Computed values

r2SCAN+rVV10 gives a surface Al atom (bonded to 9 Al, and to C of the adsorbate; 0.3 Å above the adsorbate-free surface's top heavy atom) beside intact adsorbed hexafluorobutadiene on adsorbate-free Al (111) facet (coverage 0.91 per nm²) (remark: at best metastable, as a reacted form is lower) a minimum Al–Al bond length of 2.83 Å, a largest bond length d(Al–Al) of 3.01 Å and a distance from surface Al to the bonded C atom of the adsorbate of 2.10 Å.